First-principles data

Crystal; Space group; Method; Computed band gap Eg [eV]
CoAg3F6; No. 14; r2SCAN+U; 1.13
SnCu2SeS2; No. 36; HSE; 0.61